Calculated properties

compound  symmetry  theory  calculated minimum vertical band gap [eV]
Li3SbTe4  I-42m  LDA  0.774